{"compound": "trigonal NaTlMoCl6", "space_group": "P-31c", "method": "r²SCAN+U+rVV10", "total magnetic moment per atom [Bohr magnetons per atom]": 0.00}
{"compound": "monoclinic SrMoF5", "space_group": "C2/c", "method": "r²SCAN+U", "total magnetic moment per atom [Bohr magnetons per atom]": 0.00}
{"compound": "orthorhombic Pt2GaCrO8", "space_group": "Cmmm", "method": "r²SCAN", "total magnetic moment per atom [Bohr magnetons per atom]": 0.09}
{"compound": "monoclinic In2PaCl6", "space_group": "P21/c", "method": "r²SCAN+rVV10", "total magnetic moment per atom [Bohr magnetons per atom]": 0.00}
{"compound": "monoclinic C5H5CoN7O2", "space_group": "P21/c", "method": "r²SCAN+rVV10", "total magnetic moment per atom [Bohr magnetons per atom]": 0.15}
{"compound": "orthorhombic Pu2TcN3", "space_group": "Immm", "method": "r²SCAN", "total magnetic moment per atom [Bohr magnetons per atom]": 0.00}
{"compound": "tetragonal K4NaNp3O12", "space_group": "I4/mmm", "method": "r²SCAN+U", "total magnetic moment per atom [Bohr magnetons per atom]": 0.00}
{"compound": "cubic Fe3Zn", "space_group": "Pm-3m", "method": "r²SCAN", "total magnetic moment per atom [Bohr magnetons per atom]": 1.95}